{"compound": "rhombohedral titanium indium oxide (TiInO3)", "space_group": "R3c", "method": "AM05", "remark": "doubtful: it includes the strain energy of another functional's geometry", "ΔH_mix relative to In2O3 (R-3c) and Ti2O3 (R-3c) [meV atom⁻¹]": 89.21}